Relaxed structures from a DFT study of an N vacancy near the interface of pseudomorphic Al0.5Ga0.5N on GaN(0001)

They can include metastable forms and reference structures, such as a clean host or a free molecule. Learned potentials proposed many of the starting structures, and made any amorphous part.

A periodic cell (Al40Ga120N159, charge -4, net moment 1 μB), relaxed in r2SCAN:
319
Lattice="12.7344 0 0 0 11.0283 0 0 0 25.6158" pbc="T T T"
N 3.156 1.834 0.652
N 6.34 1.835 0.729
N 9.526 1.834 0.674
N 12.702 1.845 0.689
N 1.575 4.591 0.661
N 4.77 4.595 0.712
N 7.946 4.595 0.677
N 11.132 4.591 0.721
N 3.174 7.348 0.719
N 12.722 7.338 0.671
N 6.353 7.358 0.679
N 9.541 7.351 0.725
N 1.579 10.084 0.689
N 4.756 10.12 0.679
N 7.943 10.111 0.727
N 11.125 10.104 0.669
Ga 1.563 0.907 1.306
Ga 11.12 0.914 1.341
Ga 3.165 3.663 1.344
Ga 9.533 3.669 1.348
Ga 7.938 6.431 1.35
Ga 12.715 9.176 1.335
Ga 4.723 0.93 1.384
Ga 7.938 0.925 1.366
Ga 0.001 3.674 1.356
Ga 6.358 3.677 1.363
Ga 1.579 6.416 1.353
Ga 4.769 6.432 1.36
Ga 11.138 6.43 1.359
Ga 3.178 9.192 1.357
Ga 6.337 9.197 1.358
Ga 9.541 9.194 1.359
N 1.497 0.86 3.193
N 4.707 0.95 3.326
N 7.93 0.925 3.306
N 11.106 0.909 3.287
N 0.005 3.668 3.298
N 3.182 3.678 3.263
N 6.368 3.679 3.3
N 9.543 3.672 3.297
N 1.588 6.417 3.304
N 4.775 6.441 3.297
N 7.944 6.438 3.299
N 11.133 6.42 3.303
N 3.179 9.189 3.295
N 6.338 9.209 3.306
N 9.533 9.188 3.303
N 12.702 9.155 3.278
Ga 9.529 1.832 3.949
Ga 12.724 1.815 3.929
Ga 4.762 4.589 3.941
Ga 7.952 4.595 3.948
Ga 11.15 4.577 3.943
Ga -0.001 7.33 3.948
Ga 9.545 7.347 3.941
Ga 3.18 7.354 3.945
Ga 1.564 10.093 3.912
Ga 7.939 10.116 3.945
Ga 11.134 10.101 3.937
Ga 6.317 1.839 3.965
Ga 1.622 4.562 3.969
Ga 6.353 7.37 3.952
Ga 4.742 10.157 3.98
Ga 3.023 1.821 4.11
N 0.012 1.809 5.878
N 6.399 1.85 5.901
N 9.568 1.831 5.898
N 1.697 4.518 5.919
N 7.997 4.611 5.898
N 11.18 4.572 5.894
N 4.866 4.678 5.874
N 0.018 7.3 5.897
N 9.566 7.349 5.894
N 3.2 7.364 5.896
N 6.384 7.411 5.901
N 1.557 10.023 5.852
N 7.966 10.119 5.897
N 11.142 10.09 5.888
N 4.754 10.212 5.924
Ga 1.786 0.916 6.327
Ga 7.958 0.929 6.532
Ga 11.175 0.908 6.523
Ga 3.415 3.471 6.516
Ga 0.068 3.638 6.516
Ga 6.392 3.683 6.523
Ga 9.58 3.67 6.526
Ga 1.64 6.377 6.525
Ga 11.156 6.408 6.528
Ga 4.797 6.466 6.53
Ga 7.96 6.451 6.526
Ga 0 9.154 6.521
Ga 3.186 9.225 6.518
Ga 9.549 9.19 6.528
Ga 6.339 9.262 6.531
Ga 4.612 1.17 6.623
N 1.615 0.929 8.443
N 7.98 0.924 8.497
N 11.157 0.915 8.483
N 0.016 3.675 8.484
N 3.199 3.698 8.535
N 6.388 3.684 8.496
N 9.567 3.677 8.486
N 1.604 6.434 8.485
N 4.791 6.445 8.496
N 7.971 6.438 8.486
N 11.152 6.429 8.489
N 0.007 9.186 8.481
N 3.194 9.193 8.488
N 6.378 9.197 8.493
N 9.558 9.191 8.49
N 4.818 0.91 8.604
Ga 0.037 1.826 9.086
Ga 3.196 1.843 9.109
Ga 6.39 1.845 9.141
Ga 9.573 1.838 9.113
Ga 1.613 4.594 9.109
Ga 4.787 4.601 9.122
Ga 7.975 4.599 9.114
Ga 11.163 4.587 9.112
Ga 0.016 7.352 9.108
Ga 3.19 7.358 9.113
Ga 6.38 7.362 9.115
Ga 9.562 7.352 9.116
Ga 1.602 10.136 9.084
Ga 4.785 10.111 9.129
Ga 7.965 10.115 9.12
Ga 11.157 10.11 9.11
N 0.005 1.838 11.074
N 3.189 1.843 11.096
N 6.386 1.847 11.112
N 9.565 1.841 11.079
N 1.595 4.602 11.086
N 4.788 4.601 11.097
N 7.974 4.601 11.081
N 11.149 4.595 11.082
N 0.009 7.355 11.075
N 3.186 7.351 11.085
N 6.38 7.357 11.082
N 9.556 7.353 11.084
N 1.595 10.11 11.072
N 4.784 10.1 11.101
N 7.964 10.111 11.089
N 11.151 10.112 11.076
Ga 1.599 0.921 11.695
Ga 4.78 0.92 11.703
Ga 7.974 0.923 11.71
Ga 11.154 0.921 11.707
Ga 0.01 3.674 11.697
Ga 3.188 3.678 11.705
Ga 6.381 3.685 11.712
Ga 9.559 3.676 11.712
Ga 1.595 6.433 11.711
Ga 4.784 6.439 11.703
Ga 7.966 6.435 11.714
Ga 11.153 6.435 11.698
Ga 0.008 9.193 11.704
Ga 3.185 9.192 11.701
Ga 6.373 9.19 11.72
Ga 9.56 9.194 11.701
N 1.627 0.937 13.666
N 4.75 0.902 13.692
N 8 0.938 13.673
N 11.116 0.901 13.69
N 0.036 3.694 13.665
N 3.157 3.662 13.693
N 6.407 3.699 13.676
N 9.524 3.659 13.692
N 1.564 6.417 13.693
N 7.933 6.416 13.694
N 4.813 6.456 13.669
N 11.18 6.452 13.664
N 3.217 9.209 13.669
N 6.343 9.172 13.699
N 9.589 9.209 13.666
N 12.706 9.173 13.688
Ga 0.007 1.839 14.27
Al 3.188 1.839 14.254
Ga 6.373 1.84 14.27
Al 9.557 1.839 14.263
Al 1.596 4.596 14.258
Ga 4.78 4.599 14.272
Al 7.965 4.597 14.265
Ga 11.15 4.596 14.27
Al 0.004 7.354 14.259
Ga 3.189 7.355 14.272
Al 6.372 7.353 14.265
Ga 9.558 7.354 14.271
Ga 1.596 10.112 14.27
Al 4.778 10.111 14.258
Ga 7.967 10.111 14.275
Al 11.147 10.11 14.259
N 3.15 1.819 16.159
N 9.518 1.82 16.164
N 0.03 1.856 16.24
N 6.398 1.856 16.241
N 1.558 4.576 16.161
N 4.806 4.614 16.242
N 7.927 4.577 16.165
N 11.173 4.614 16.24
N 6.334 7.333 16.165
N 12.7 7.334 16.161
N 3.214 7.37 16.241
N 9.581 7.371 16.241
N 1.621 10.127 16.241
N 4.742 10.09 16.162
N 7.99 10.127 16.243
N 11.108 10.09 16.161
Al 1.596 0.922 16.792
Ga 4.767 0.915 16.796
Al 7.963 0.922 16.795
Ga 11.134 0.914 16.798
Al 0.004 3.679 16.793
Ga 3.175 3.671 16.796
Al 6.372 3.679 16.795
Ga 9.543 3.672 16.8
Ga 1.583 6.429 16.797
Al 4.78 6.436 16.796
Ga 7.951 6.429 16.801
Al 11.147 6.436 16.794
Al 3.188 9.193 16.793
Ga 6.358 9.186 16.799
Al 9.555 9.193 16.796
Ga 12.726 9.186 16.798
N 1.624 0.939 18.689
N 7.992 0.939 18.692
N 0.032 3.697 18.69
N 6.401 3.697 18.692
N 4.809 6.454 18.692
N 11.175 6.454 18.691
N 3.217 9.211 18.69
N 9.583 9.21 18.692
N 4.74 0.9 18.762
N 11.105 0.899 18.764
N 3.148 3.657 18.762
N 9.514 3.657 18.765
N 1.556 6.414 18.762
N 7.923 6.414 18.767
N 6.332 9.171 18.765
N 12.697 9.171 18.764
Ga 0.004 1.842 19.325
Al 3.175 1.835 19.326
Ga 6.371 1.843 19.328
Al 9.541 1.835 19.329
Al 1.584 4.592 19.325
Ga 4.78 4.599 19.328
Al 7.95 4.592 19.33
Ga 11.146 4.6 19.327
Al 6.359 7.35 19.33
Al 12.725 7.348 19.327
Ga 3.188 7.356 19.326
Ga 9.555 7.356 19.33
Ga 1.596 10.113 19.326
Al 4.767 10.107 19.327
Ga 7.963 10.114 19.33
Al 11.133 10.105 19.328
N 3.139 1.816 21.215
N 9.503 1.817 21.219
N 1.548 4.574 21.214
N 7.915 4.574 21.221
N 6.324 7.332 21.221
N 12.689 7.328 21.217
N 4.732 10.087 21.216
N 11.096 10.086 21.217
N 0.022 1.855 21.287
N 6.391 1.856 21.289
N 4.801 4.613 21.29
N 11.165 4.613 21.288
N 3.209 7.369 21.288
N 9.574 7.37 21.293
N 1.616 10.124 21.288
N 7.982 10.127 21.293
Al 1.587 0.92 21.857
Ga 4.758 0.912 21.86
Al 7.953 0.921 21.866
Ga 11.121 0.912 21.858
Ga 3.167 3.67 21.858
Al 6.364 3.677 21.865
Ga 9.533 3.67 21.864
Al 12.731 3.68 21.856
Ga 1.575 6.427 21.859
Al 4.773 6.435 21.864
Ga 7.941 6.427 21.866
Al 11.139 6.434 21.864
Al 3.183 9.191 21.86
Ga 6.348 9.185 21.866
Al 9.545 9.192 21.865
Ga 12.715 9.181 21.858
N 1.614 0.936 23.743
N 0.025 3.7 23.741
N 3.216 9.208 23.746
N 4.728 0.898 23.81
N 7.979 0.939 23.756
N 11.089 0.895 23.808
N 3.139 3.656 23.808
N 6.395 3.693 23.753
N 9.505 3.654 23.817
N 1.548 6.412 23.81
N 7.912 6.412 23.82
N 4.804 6.455 23.751
N 11.167 6.451 23.753
N 6.32 9.171 23.82
N 9.573 9.209 23.754
N 12.683 9.163 23.808
Al 3.167 1.835 24.391
Ga 6.354 1.838 24.404
Al 9.531 1.833 24.402
Ga 12.721 1.843 24.376
Al 1.578 4.591 24.394
Ga 4.772 4.597 24.393
Al 7.944 4.591 24.405
Ga 11.138 4.595 24.396
Al 12.721 7.344 24.4
Ga 3.179 7.353 24.395
Al 6.352 7.352 24.406
Ga 9.546 7.353 24.398
Ga 1.586 10.102 24.377
Al 4.759 10.112 24.407
Ga 7.95 10.112 24.401
Al 11.126 10.104 24.397

A periodic cell (Al40Ga120N159, charge -3), relaxed in r2SCAN:
319
Lattice="12.7344 0 0 0 11.0283 0 0 0 25.6158" pbc="T T T"
N 3.149 1.82 0.661
N 6.331 1.828 0.734
N 9.516 1.829 0.669
N 12.692 1.839 0.686
N 1.584 4.574 0.679
N 4.751 4.578 0.734
N 7.938 4.588 0.678
N 11.127 4.585 0.719
N 3.17 7.339 0.725
N 6.345 7.348 0.682
N 9.536 7.344 0.722
N 12.72 7.325 0.671
N 1.573 10.071 0.688
N 4.751 10.112 0.683
N 7.936 10.102 0.725
N 11.12 10.094 0.664
Ga 1.548 0.893 1.288
Ga 11.107 0.904 1.327
Ga 9.527 3.663 1.342
Ga 7.934 6.426 1.347
Ga 12.707 9.164 1.328
Ga 4.72 0.919 1.38
Ga 7.933 0.916 1.359
Ga 3.159 3.634 1.378
Ga 6.354 3.671 1.364
Ga 12.728 3.668 1.351
Ga 1.576 6.406 1.354
Ga 4.763 6.421 1.363
Ga 11.132 6.423 1.355
Ga 3.173 9.183 1.354
Ga 6.332 9.187 1.357
Ga 9.534 9.186 1.353
N 1.464 0.841 3.178
N 4.697 0.943 3.335
N 7.921 0.918 3.301
N 11.087 0.9 3.273
N 3.173 3.604 3.332
N -0.001 3.667 3.295
N 6.362 3.676 3.304
N 9.537 3.669 3.293
N 1.59 6.397 3.309
N 4.765 6.42 3.305
N 7.938 6.436 3.298
N 11.128 6.416 3.3
N 12.694 9.141 3.275
N 3.175 9.182 3.298
N 6.328 9.202 3.31
N 9.525 9.183 3.298
Ga 9.518 1.83 3.942
Ga 12.687 1.815 3.9
Ga 7.951 4.597 3.945
Ga 11.141 4.578 3.938
Ga 3.176 7.346 3.945
Ga 9.54 7.345 3.938
Ga 12.73 7.317 3.945
Ga 1.55 10.072 3.9
Ga 7.934 10.11 3.942
Ga 11.125 10.093 3.929
Ga 6.323 1.838 3.954
Ga 1.615 4.548 3.98
Ga 4.757 4.572 3.953
Ga 6.346 7.361 3.951
Ga 4.739 10.147 3.983
Ga 2.988 1.731 4.074
N 9.564 1.841 5.891
N 12.7 1.834 5.851
N 6.434 1.876 5.891
N 1.713 4.499 5.932
N 8.001 4.629 5.895
N 11.18 4.588 5.89
N 4.847 4.654 5.891
N 0.029 7.307 5.895
N 3.2 7.372 5.897
N 6.371 7.416 5.902
N 9.566 7.357 5.891
N 1.567 10.064 5.85
N 7.96 10.124 5.895
N 11.143 10.094 5.881
N 4.74 10.259 5.935
Ga 1.69 0.963 6.256
Ga 7.974 0.931 6.535
Ga 11.155 0.908 6.519
Ga 0.054 3.656 6.517
Ga 6.413 3.707 6.531
Ga 9.582 3.681 6.525
Ga 1.644 6.378 6.529
Ga 11.158 6.423 6.529
Ga 4.793 6.464 6.536
Ga 7.962 6.467 6.529
Ga 0.005 9.166 6.517
Ga 3.187 9.232 6.52
Ga 9.548 9.194 6.527
Ga 6.333 9.272 6.535
Ga 4.719 1.206 6.612
Ga 3.411 3.499 6.605
N 1.655 0.952 8.352
N 7.987 0.932 8.497
N 11.17 0.923 8.476
N 0.024 3.685 8.479
N 6.395 3.693 8.499
N 9.574 3.685 8.484
N 1.61 6.442 8.485
N 7.975 6.448 8.488
N 11.159 6.44 8.489
N 4.796 6.453 8.498
N 0.017 9.2 8.473
N 3.202 9.202 8.482
N 6.383 9.208 8.492
N 9.564 9.199 8.488
N 4.824 0.925 8.575
N 3.212 3.715 8.569
Ga 0.056 1.833 9.061
Ga 9.584 1.847 9.115
Ga 3.21 1.854 9.118
Ga 6.402 1.856 9.147
Ga 1.612 4.609 9.122
Ga 4.806 4.619 9.145
Ga 7.986 4.61 9.12
Ga 11.168 4.597 9.114
Ga 0.022 7.364 9.108
Ga 3.196 7.368 9.117
Ga 6.386 7.372 9.118
Ga 9.568 7.361 9.119
Ga 4.792 10.121 9.126
Ga 7.973 10.122 9.123
Ga 11.163 10.117 9.108
Ga 1.614 10.155 9.06
N 0.022 1.84 11.049
N 1.602 10.127 11.049
N 3.195 1.847 11.091
N 9.572 1.848 11.078
N 6.389 1.852 11.111
N 1.602 4.609 11.09
N 4.796 4.609 11.108
N 7.98 4.607 11.083
N 11.156 4.6 11.081
N 0.016 7.364 11.073
N 3.192 7.361 11.085
N 6.385 7.364 11.083
N 9.562 7.359 11.085
N 4.79 10.112 11.094
N 7.969 10.117 11.089
N 11.157 10.118 11.072
Ga 1.606 0.927 11.699
Ga 4.787 0.926 11.711
Ga 7.982 0.928 11.711
Ga 11.166 0.928 11.7
Ga 0.016 3.676 11.694
Ga 3.194 3.685 11.71
Ga 6.389 3.691 11.719
Ga 9.566 3.683 11.715
Ga 1.6 6.442 11.715
Ga 7.971 6.442 11.718
Ga 11.16 6.441 11.7
Ga 4.789 6.45 11.711
Ga 0.017 9.203 11.698
Ga 3.188 9.204 11.695
Ga 6.378 9.198 11.721
Ga 9.567 9.2 11.703
N 1.632 0.941 13.665
N 4.754 0.907 13.694
N 8.004 0.942 13.673
N 11.123 0.906 13.684
N 0.041 3.695 13.661
N 3.162 3.664 13.693
N 6.412 3.702 13.679
N 9.529 3.663 13.693
N 1.568 6.421 13.694
N 7.937 6.42 13.696
N 4.816 6.461 13.673
N 11.185 6.456 13.664
N 3.22 9.216 13.663
N 6.346 9.177 13.698
N 9.593 9.214 13.666
N 12.713 9.178 13.682
Ga 0.011 1.842 14.272
Al 3.192 1.843 14.259
Ga 6.378 1.843 14.274
Al 9.563 1.842 14.262
Al 1.599 4.599 14.259
Ga 4.784 4.603 14.274
Al 7.97 4.601 14.268
Ga 11.155 4.599 14.27
Al 0.008 7.359 14.259
Ga 3.192 7.361 14.273
Al 6.376 7.358 14.268
Ga 9.563 7.358 14.272
Ga 1.6 10.115 14.272
Al 4.781 10.114 14.261
Ga 7.971 10.114 14.276
Al 11.153 10.115 14.257
N 3.152 1.82 16.162
N 9.521 1.821 16.164
N 0.033 1.857 16.24
N 6.4 1.857 16.243
N 1.56 4.577 16.161
N 4.808 4.615 16.243
N 7.929 4.578 16.168
N 11.176 4.614 16.239
N 6.337 7.334 16.167
N 12.703 7.336 16.161
N 3.216 7.372 16.241
N 9.584 7.372 16.241
N 1.624 10.128 16.241
N 4.743 10.091 16.163
N 7.992 10.128 16.243
N 11.112 10.092 16.16
Al 1.598 0.923 16.795
Ga 4.769 0.916 16.798
Al 7.966 0.923 16.796
Ga 11.137 0.915 16.799
Al 0.006 3.68 16.795
Ga 3.177 3.673 16.798
Al 6.373 3.68 16.797
Ga 9.546 3.673 16.801
Ga 1.585 6.43 16.797
Al 4.781 6.437 16.797
Ga 7.954 6.431 16.803
Al 11.149 6.437 16.795
Al 3.189 9.194 16.796
Ga 6.361 9.187 16.8
Al 9.557 9.194 16.795
Ga 12.728 9.187 16.799
N 1.624 0.938 18.692
N 7.991 0.938 18.693
N 0.032 3.695 18.691
N 6.4 3.695 18.694
N 4.808 6.452 18.694
N 11.175 6.452 18.691
N 3.216 9.209 18.693
N 9.582 9.209 18.692
N 4.74 0.899 18.764
N 11.106 0.898 18.765
N 3.148 3.656 18.764
N 9.515 3.656 18.766
N 1.556 6.413 18.762
N 7.923 6.413 18.768
N 6.332 9.17 18.766
N 12.698 9.169 18.764
Ga 0.004 1.841 19.327
Al 3.175 1.833 19.328
Ga 6.371 1.841 19.329
Al 9.54 1.833 19.329
Al 1.584 4.59 19.327
Ga 4.78 4.598 19.33
Al 7.949 4.59 19.331
Ga 11.146 4.598 19.328
Al 6.358 7.348 19.332
Al 12.726 7.346 19.327
Ga 3.188 7.354 19.329
Ga 9.555 7.355 19.329
Ga 1.596 10.111 19.327
Al 4.767 10.105 19.329
Ga 7.962 10.112 19.33
Al 11.133 10.104 19.327
N 3.138 1.812 21.218
N 9.501 1.813 21.22
N 1.548 4.569 21.217
N 7.912 4.569 21.223
N 6.321 7.327 21.224
N 12.689 7.323 21.218
N 4.731 10.084 21.219
N 11.095 10.082 21.217
N 0.021 1.852 21.289
N 6.388 1.853 21.291
N 4.798 4.608 21.292
N 11.164 4.609 21.289
N 3.207 7.363 21.291
N 9.572 7.365 21.292
N 1.614 10.12 21.289
N 7.979 10.123 21.292
Al 1.585 0.915 21.858
Ga 4.756 0.908 21.861
Al 7.949 0.917 21.865
Ga 11.119 0.907 21.855
Ga 3.165 3.666 21.861
Al 6.36 3.673 21.868
Ga 9.53 3.666 21.862
Al 12.73 3.676 21.858
Ga 1.574 6.421 21.862
Al 4.771 6.429 21.867
Ga 7.939 6.423 21.865
Al 11.137 6.43 21.862
Al 3.181 9.185 21.86
Ga 6.346 9.18 21.866
Al 9.543 9.187 21.863
Ga 12.713 9.176 21.856
N 1.609 0.929 23.746
N 0.024 3.696 23.746
N 3.212 9.199 23.748
N 4.723 0.891 23.814
N 7.973 0.933 23.756
N 11.084 0.889 23.807
N 3.135 3.647 23.813
N 9.5 3.649 23.816
N 6.387 3.688 23.76
N 1.546 6.402 23.817
N 4.799 6.443 23.759
N 7.908 6.406 23.82
N 11.163 6.445 23.752
N 6.315 9.164 23.821
N 9.568 9.203 23.752
N 12.68 9.155 23.807
Al 3.163 1.827 24.394
Ga 6.348 1.832 24.405
Al 9.525 1.828 24.396
Ga 12.714 1.837 24.371
Al 1.579 4.581 24.404
Ga 4.762 4.586 24.405
Al 7.939 4.586 24.403
Ga 11.134 4.59 24.392
Ga 3.176 7.345 24.398
Al 6.347 7.344 24.406
Ga 9.541 7.347 24.394
Al 12.718 7.335 24.398
Ga 1.582 10.092 24.372
Al 4.755 10.104 24.407
Ga 7.946 10.105 24.397
Al 11.122 10.097 24.391

A periodic cell (Al40Ga120N159, charge -1), relaxed in r2SCAN:
319
Lattice="12.7344 0 0 0 11.0283 0 0 0 25.6158" pbc="T T T"
N 4.793 10.067 0.65
N 0.038 1.827 0.741
N 3.214 1.819 0.668
N 6.412 1.838 0.693
N 9.58 1.828 0.677
N 1.616 4.574 0.696
N 4.782 4.575 0.735
N 7.973 4.583 0.68
N 11.162 4.59 0.731
N 0.018 7.347 0.691
N 3.2 7.338 0.732
N 6.376 7.324 0.68
N 9.568 7.343 0.729
N 1.615 10.113 0.737
N 7.98 10.095 0.718
N 11.164 10.099 0.686
Ga 4.819 0.885 1.277
Ga 7.992 0.91 1.342
Ga 11.167 0.909 1.348
Ga 9.561 3.663 1.345
Ga 7.968 6.416 1.345
Ga 6.381 9.164 1.332
Ga 1.646 0.924 1.394
Ga 3.196 3.631 1.382
Ga 0.023 3.67 1.365
Ga 6.384 3.667 1.353
Ga 1.603 6.414 1.353
Ga 4.789 6.412 1.37
Ga 11.166 6.431 1.362
Ga 0.023 9.187 1.36
Ga 3.204 9.182 1.357
Ga 9.577 9.185 1.355
N 4.902 0.838 3.176
N 8.013 0.901 3.288
N 11.178 0.915 3.299
N 3.189 3.598 3.345
N 0.007 3.676 3.31
N 6.371 3.667 3.302
N 9.559 3.668 3.3
N 1.601 6.416 3.304
N 4.776 6.398 3.324
N 7.972 6.413 3.299
N 11.161 6.438 3.313
N 6.402 9.14 3.284
N 0.034 9.201 3.318
N 3.195 9.181 3.306
N 9.579 9.183 3.305
N 1.669 0.945 3.351
Ga 6.412 1.816 3.9
Ga 9.584 1.83 3.942
Ga 7.96 4.579 3.942
Ga 11.149 4.595 3.942
Ga 3.187 7.344 3.946
Ga 6.372 7.316 3.946
Ga 9.558 7.345 3.939
Ga 4.815 10.072 3.905
Ga 7.975 10.092 3.927
Ga 11.166 10.111 3.946
Ga 0.04 1.839 3.953
Ga 4.752 4.546 3.978
Ga 1.608 4.572 3.959
Ga 0.021 7.36 3.952
Ga 1.627 10.145 3.981
Ga 3.379 1.723 4.067
N 6.402 1.836 5.855
N 9.534 1.842 5.895
N 12.661 1.877 5.893
N 4.652 4.501 5.935
N 7.92 4.59 5.896
N 11.098 4.628 5.898
N 1.517 4.657 5.897
N 6.337 7.309 5.9
N 3.164 7.373 5.901
N 9.532 7.357 5.895
N 12.727 7.416 5.906
N 4.798 10.065 5.858
N 7.956 10.094 5.884
N 11.137 10.125 5.901
N 1.624 10.258 5.938
Ga 4.68 0.966 6.25
Ga 7.945 0.909 6.517
Ga 11.123 0.932 6.534
Ga 6.309 3.657 6.515
Ga 9.518 3.681 6.524
Ga 12.686 3.707 6.53
Ga 4.721 6.38 6.528
Ga 7.941 6.423 6.528
Ga 1.571 6.466 6.535
Ga 11.136 6.467 6.528
Ga 3.178 9.232 6.519
Ga 6.361 9.167 6.516
Ga 9.55 9.194 6.525
Ga 0.031 9.273 6.534
Ga 1.638 1.208 6.607
Ga 2.954 3.504 6.608
N 4.709 0.953 8.351
N 7.929 0.924 8.479
N 11.111 0.933 8.495
N 6.34 3.687 8.479
N 9.525 3.686 8.484
N 12.703 3.694 8.499
N 4.755 6.443 8.488
N 7.94 6.441 8.487
N 11.123 6.449 8.49
N 1.568 6.454 8.496
N 3.162 9.202 8.483
N 6.349 9.201 8.475
N 9.535 9.2 8.488
N 12.716 9.209 8.492
N 1.543 0.927 8.572
N 3.153 3.715 8.57
Ga 6.306 1.835 9.056
Ga 9.517 1.848 9.112
Ga 3.156 1.855 9.116
Ga 12.695 1.857 9.143
Ga 1.558 4.621 9.141
Ga 4.751 4.609 9.122
Ga 7.93 4.599 9.109
Ga 11.113 4.609 9.119
Ga 3.166 7.368 9.115
Ga 6.344 7.365 9.106
Ga 9.529 7.362 9.117
Ga 12.715 7.374 9.116
Ga 1.572 10.122 9.124
Ga 7.937 10.117 9.108
Ga 11.126 10.125 9.118
Ga 4.75 10.156 9.054
N 6.336 1.84 11.044
N 4.761 10.13 11.038
N 3.172 1.846 11.086
N 9.529 1.849 11.073
N 12.703 1.853 11.105
N 1.565 4.613 11.099
N 4.761 4.606 11.091
N 7.941 4.603 11.071
N 11.116 4.606 11.084
N 3.167 7.361 11.081
N 6.352 7.364 11.068
N 9.53 7.36 11.08
N 12.716 7.365 11.078
N 1.573 10.11 11.094
N 7.941 10.116 11.073
N 11.127 10.12 11.079
Ga 1.575 0.929 11.697
Ga 4.756 0.925 11.707
Ga 7.931 0.93 11.685
Ga 11.115 0.927 11.719
Ga 3.165 3.686 11.707
Ga 6.349 3.676 11.691
Ga 9.527 3.684 11.711
Ga 12.711 3.691 11.717
Ga 1.573 6.449 11.719
Ga 4.762 6.444 11.702
Ga 7.937 6.44 11.707
Ga 11.126 6.445 11.704
Ga 3.177 9.205 11.692
Ga 6.342 9.203 11.694
Ga 9.533 9.2 11.701
Ga 12.716 9.199 11.718
N 7.975 0.944 13.649
N 1.61 0.944 13.661
N 4.735 0.905 13.681
N 11.095 0.906 13.689
N 0.016 3.703 13.672
N 3.14 3.665 13.684
N 6.388 3.696 13.653
N 9.507 3.664 13.683
N 1.55 6.426 13.69
N 7.915 6.42 13.68
N 4.796 6.459 13.661
N 11.162 6.458 13.662
N 3.209 9.217 13.655
N 6.323 9.179 13.672
N 9.569 9.214 13.659
N 12.69 9.178 13.689
Al 3.173 1.844 14.256
Ga 6.357 1.843 14.27
Al 9.536 1.843 14.258
Ga 12.723 1.844 14.273
Al 1.582 4.603 14.261
Ga 4.766 4.6 14.266
Al 7.946 4.599 14.257
Ga 11.129 4.603 14.277
Ga 3.176 7.362 14.271
Al 6.357 7.36 14.256
Ga 9.539 7.358 14.271
Al 12.723 7.359 14.265
Ga 1.585 10.116 14.268
Al 4.767 10.115 14.259
Ga 7.946 10.117 14.265
Al 11.13 10.114 14.263
N 3.146 1.821 16.156
N 9.51 1.821 16.157
N 0.024 1.857 16.235
N 6.392 1.857 16.233
N 1.554 4.579 16.16
N 4.801 4.614 16.231
N 7.92 4.579 16.156
N 11.165 4.615 16.237
N 6.33 7.337 16.155
N 12.695 7.335 16.162
N 3.208 7.373 16.234
N 9.575 7.372 16.233
N 1.617 10.128 16.233
N 4.738 10.092 16.157
N 7.983 10.129 16.229
N 11.104 10.092 16.16
Al 1.592 0.923 16.795
Ga 4.763 0.917 16.799
Al 7.958 0.923 16.796
Ga 11.129 0.917 16.8
Al 0 3.681 16.797
Ga 3.172 3.674 16.798
Al 6.367 3.681 16.795
Ga 9.537 3.674 16.801
Ga 1.58 6.431 16.801
Al 4.776 6.438 16.793
Ga 7.946 6.431 16.799
Al 11.142 6.438 16.799
Al 3.184 9.195 16.796
Ga 6.355 9.188 16.799
Al 9.55 9.195 16.796
Ga 12.722 9.188 16.801
N 1.628 0.938 18.69
N 7.996 0.938 18.69
N 0.036 3.696 18.692
N 6.404 3.695 18.689
N 4.811 6.452 18.688
N 11.179 6.453 18.694
N 3.22 9.209 18.691
N 9.588 9.209 18.691
N 4.745 0.898 18.76
N 11.112 0.899 18.761
N 3.152 3.656 18.76
N 9.52 3.656 18.761
N 1.561 6.413 18.762
N 7.928 6.413 18.76
N 6.337 9.169 18.76
N 12.704 9.17 18.762
Ga 0.01 1.841 19.332
Al 3.181 1.834 19.329
Ga 6.377 1.841 19.33
Al 9.55 1.834 19.331
Al 1.589 4.591 19.332
Ga 4.784 4.598 19.33
Al 7.957 4.591 19.33
Ga 11.153 4.598 19.334
Al 6.364 7.346 19.329
Al 12.732 7.348 19.334
Ga 3.193 7.354 19.332
Ga 9.56 7.355 19.333
Ga 1.601 10.112 19.331
Al 4.773 10.104 19.33
Ga 7.969 10.111 19.33
Al 11.141 10.105 19.332
N 3.156 1.812 21.22
N 9.527 1.813 21.221
N 1.563 4.569 21.223
N 7.932 4.57 21.22
N 6.338 7.323 21.22
N 12.707 7.327 21.226
N 4.747 10.081 21.221
N 11.117 10.084 21.223
N 0.04 1.852 21.293
N 6.408 1.852 21.29
N 4.813 4.608 21.289
N 11.183 4.609 21.296
N 3.221 7.363 21.292
N 9.591 7.365 21.294
N 1.63 10.123 21.291
N 8 10.121 21.289
Al 1.605 0.916 21.865
Ga 4.775 0.908 21.86
Al 7.976 0.915 21.86
Ga 11.145 0.909 21.868
Al 0.014 3.673 21.872
Ga 3.182 3.666 21.865
Al 6.379 3.676 21.862
Ga 9.551 3.666 21.866
Ga 1.59 6.421 21.871
Al 4.787 6.428 21.867
Ga 7.958 6.422 21.866
Al 11.157 6.431 21.87
Ga 0.001 9.18 21.87
Al 3.193 9.185 21.863
Ga 6.369 9.176 21.859
Al 9.566 9.187 21.867
N 8.018 0.929 23.749
N 1.643 0.931 23.756
N 4.759 0.887 23.815
N 11.129 0.891 23.825
N 3.161 3.646 23.819
N 9.531 3.649 23.821
N 0.051 3.688 23.766
N 6.415 3.696 23.751
N 1.569 6.401 23.829
N 4.821 6.442 23.759
N 7.939 6.404 23.821
N 11.194 6.447 23.763
N 3.227 9.198 23.753
N 6.351 9.154 23.812
N 9.605 9.203 23.759
N 12.717 9.163 23.826
Ga 0.028 1.831 24.407
Al 3.197 1.826 24.397
Ga 6.397 1.837 24.374
Al 9.568 1.828 24.4
Al 1.606 4.581 24.415
Ga 4.788 4.586 24.402
Al 7.969 4.585 24.402
Ga 11.163 4.591 24.4
Al 0.012 7.344 24.41
Ga 3.201 7.345 24.401
Al 6.375 7.335 24.402
Ga 9.57 7.347 24.397
Ga 1.613 10.109 24.404
Al 4.787 10.086 24.383
Ga 7.979 10.102 24.388
Al 11.158 10.099 24.407
